Computed values

| formula | case | method | remark | result |
|---|---|---|---|---|
| F-terminated α-cristobalite SiO₂(101) (4.9 F nm⁻²) | etch step (*O)SiF3 + CF2(g) → SiF3-CF2-*O (CF2 inserting into the Si-O back bond; once the site has reacted with 2 HF), simulation box with 1.63 nm² in-plane area | rev-vdW-DF2//r2SCAN+rVV10 | r2SCAN+rVV10 missed its lab check on barriers | activation energy from the adsorbed state 0.78 eV; E(TS) − E(separated reactants) 0.33 eV; Ea,rev 1.32 eV |
| Si(111) surface with each topmost Si atom bonded to one H atom | etch step (*Si)GeHF2 + HF(g) + H2O(g) → *SiH + GeHF3(g) + H2O(g) (HF breaking the last Ge-Si back bond, with H2O as the proton's relay), simulation box with 1.15 nm² in-plane area | HSE06-D3(BJ)//r2SCAN+rVV10 | r2SCAN+rVV10 missed its lab check on barriers | activation energy from the adsorbed state 1.96 eV; E(TS) − E(separated reactants) 1.14 eV; reverse activation energy relative to the adsorbed products 1.41 eV |